First-principles data

Crystal; Symmetry; System; observed; Theory; Remark; Result
Sr2Ca4TeSe5; C2/m; -; -; optB88-vdW; doubtful; mean electron effective mass 0.38 m_e
CuRhPt4Al6; I4/mmm; -; -; PET-OMat-S (machine-learned potential); -; formation energy -0.84 eV/atom
Ruddlesden-Popper dibarium stannate; -; (001) in-plane biaxial strain of -0.8%; -; DFT-PBEsol; without LO-TO splitting; highest zone-center phonon frequency 631 cm-1
NaPbIrH6; P3m1; -; -; PBEsol+SOC; -; hole mass (harmonic mean over directions) 1.068 m_e
Ti4WCu3; P4/mmm; -; -; PET-OMat-S (machine-learned potential); -; volume 15.0 Å³/atom
MgCdZn2Se4; I-42m; -; -; DFT (r2SCAN); -; "mean electronic relative permittivity 5.783; long-wavelength refractive index (mean over directions) 2.405"
Ca2LiO2Br; R-3m; -; -; DFT (r2SCAN); -; volume 18.8 Å³/atom
LuSc2S4; C2/m; -; -; PET-OMat-S (machine-learned potential); without LO-TO splitting; highest zone-center phonon frequency 340 cm-1
LaCr2SiGeC; P4mm; -; -; MACE-MPA-0 (machine-learned potential); doubtful: the cell and its end members may not have kept one structure; energy of mixing from LaCr2Si2C and LaCr2Ge2C in the P4/mmm structure 3.125 meV/atom
Cd3Zn3S2Se4; P3m1; -; -; rev-vdW-DF2; -; volume 25.2 Å³/atom
Cs2K2BeSb2; R-3m; -; -; DFT-PBEsol; -; lowest optical phonon at the zone centre (negative if imaginary) 21.08 cm⁻¹
vanadium(IV) selenide; R-3m; in the TaSe2 lattice; -; PBEsol+DMFT; -; computed band gap 0.00 eV
TiSi6C7; R3m; -; -; PET-OMAD-S (machine-learned potential); -; "lowest optical phonon at the zone centre (negative if imaginary) 80.32 cm⁻¹; mean lattice thermal conductivity at 300 K 145.9 W/(m K); lattice thermal conductivity across the c axis at 300 K 193.8 W/(m K); lattice thermal conductivity along the c axis at 300 K 50.10 W/(m K); mean lattice thermal conductivity at 300 K with a single isotope of each element 165.7 W/(m K)"
AlGaP2O8; C2; -; -; HSE06+BSE; -; "binding energy of the lowest direct exciton 1.373 eV; energy of the lowest bright exciton 6.026 eV; refractive index at 589 nm with excitons 1.589"
WMoS2Se2; P-6m2; -; -; r²SCAN+D3(BJ); -; lowest optical phonon at the zone centre (negative if imaginary) 25.68 cm⁻¹
caesium tin chloride; I4/mcm; -; -; hybrid DFT (HSE06); without LO-TO splitting; highest zone-center phonon frequency 237 cm-1
PdNiAs; P-62m; -; -; r²SCAN+rVV10; -; density of states within about 0.2 eV of the Fermi level 0.600 states/eV per atom
CoAg5; Cmmm; -; -; HSEsol; not the ground state; computed band gap 0.00 eV
MgZn4S5; R-3m; -; -; mBEEF; -; computed band gap 0.76 eV
CsNaSeF6; P312; -2% biaxial strain in the (0001) plane; -; hybrid DFT (HSE06); -; computed band gap 5.86 eV
MgCdZn2Te4; Amm2; -; -; WC; doubtful: it includes the strain energy of another functional's geometry; formation energy -0.50 eV/atom
Mg3HgSe4; Pm-3m; -; -; hybrid DFT (HSE06); -; volume 21.4 Å³/atom
In7NSb6; R3m; -; -; hybrid DFT (HSE06); -; computed band gap 0.00 eV
TlBr2I; C2/m; -; -; hybrid DFT (HSE06); -; computed smallest direct gap 2.814 eV
CsK4CuO2S; P4/mmm; -; -; HISS+SOC; -; bulk modulus 28 GPa
BaPdS2O6; C2/c; -; -; WC; -; computed smallest direct gap 1.480 eV
MgCd4O5; I-4; under uniaxial strain of -2.25% in the [001] direction; -; DFT-PBEsol; without LO-TO splitting; highest zone-center phonon frequency 506 cm-1
Ba3Pd3Zn3CdSi2; Cm; -; -; vdW-DF-cx; -; formation energy -0.45 eV/atom
Rh2CdIn; P4/mmm; -; -; SCAN+rVV10; -; formation energy -0.33 eV/atom
Ba2PdSe; R-3m; -; -; PET-OMat-S (machine-learned potential); -; formation energy -1.20 eV/atom
K2PbSTe; P2_1/m; -; -; DFT-PBEsol; -; mean electron effective mass 0.35 m_e
CBrN; Pmmn; P = 6 GPa; CBrN (Pmmn) at ambient pressure: density = 2.015 g/cm³ (293 K); HSE06+D3; -; "lattice constant a 3.526 Å; lattice constant b 5.159 Å; lattice constant c 5.560 Å; density 3.478 g/cm³; mean distance to the nearest neighbour 1.358 Å; shortest distance from N to its first shell of neighbours 1.155 Å"